Simulation summary

orthorhombic MnFe11Pt2Pd2 [Amm2]
functional: DFT-PBEsol
mean atomic volume: 12.5 Å³ per atom

orthorhombic Ta3W2Mo3 [Imm2]
functional: EAM (force field)
compression modulus: 246 GPa

trigonal Zr3TaSi2 [P-3m1]
functional: RPA@r2SCAN
heat of formation: -0.49 eV per atom

tetragonal WCu4 [I4/m]
functional: SevenNet-l3i5 (machine-learned potential)
heat of formation: 0.32 eV per atom

orthorhombic Ga4Al3Sb4As3 [Imm2]
functional: PET-OMat-S (machine-learned potential)
heat of formation: -0.21 eV per atom

hexagonal LuNi3Si2 [P6/mmm]
functional: BEEF-vdW
mean atomic volume: 13.8 Å³ per atom

orthorhombic K2CuC2O6 [Fdd2], pressure: 9 GPa
functional: LDA+U
maximum local spin moment: 0.613 Bohr magnetons

monoclinic Sc2Bi2Sb2S9 [Cm]
functional: PET-OMAD-S+D3(BJ) (machine-learned potential)
G_H: 25.45 GPa
VRH Young's modulus: 64.27 GPa
ν_VRH: 0.263